O interstitial defect in the vicinity of the orthorhombic Hf$_{0.5}$Zr$_{0.5}$O$_2$(100)/a-SiO$_2$ interface, 1.2 Å past interface 1 into the amorphous SiO$_2$, for q = +2 bound to 1 O + 1 Si, for q = -2 bound to 1 Hf + 1 Si
functional: HSE06
remark: one site in one model; a metastable level; not converged with the cell's size; this method missed its lab check; includes rebonding
vertical level above valence band of orthorhombic Hf0.5Zr0.5O2 (charge -1 to -2): 5.51 eV
relaxation energy after the vertical transition (charge -1 to -2): 3.55 eV
vertical level above valence band of orthorhombic Hf0.5Zr0.5O2 (charge -2 to -1): 0.26 eV
relaxation energy after the vertical transition (charge -2 to -1): 1.70 eV
mass-weighted displacement ΔQ between the charge states (-1/-2): 19.8 amu^½ Å